DFT results

At the HSE level, AgAlSeS (I212121) (remark: doubtful: it includes the strain energy of another functional's geometry) shows an energy of mixing from AgAlSe2 and AgAlS2 in the I-42d structure of 6.099 meV/atom.